First-principles data

We ran AM05 on the (001) surface of InScO3 (C2/m) (13.1 Å film) and found that its ionisation energy is 6.40 eV.
When substitutional nitrogen on the carbon site (site 1 of 2) in Si2CGe (Cm) (N doping level: 25%) is calculated with GFN1-xTB (tight binding), the DOS within ~0.4 eV of E_F is 0.206 states/eV per atom.